DFT results

Crystal  Symmetry  Case  Theory  Theoretical band gap [eV]  experiment
Mg₂GaPN₄  Pmn2₁, #31  -0.8% equibiaxial strain in (001)  r²SCAN  3.23  -
Ti₃Cu  I4/mmm, #139  -  HISS  0.00  -
AgNi₄Sn  F4̄3m, #216  -  r2SCAN+rVV10  0.00  -
TiCu₃Ga₄  P4/mmm, #123  -  HSE  0.00  -
BaCdBO₃F  P6̄, #174  in the unit cell of BaZnBO₃F  GGA-PBEsol  2.83  -
KPH₂  Imm2, #44  -  DD-RSH-CAM  4.12  -
fluorite-type FeSi₂  -  -0.5% equibiaxial strain in (111)  HSEsol  0.00  unstrained FeSi2 (β, Cmce): band gap 0.86 eV (quasidirect)
La₃Y₃InGa₂Ge₃  C2, #5  +3% equibiaxial strain in (001)  r²SCAN  0.00  -
V5Co  Cmmm  -  DFT-LDA  0.00  -
BaSrTe₂  R3̄m, #166  -  RS-DDH  2.68  -
Ti₂SiC  P6₃/mmc, #194  -  HSE  0.00  -
LaAgOS  Cmme, #67  in the unit cell of LaAuOS  HSE  2.53  -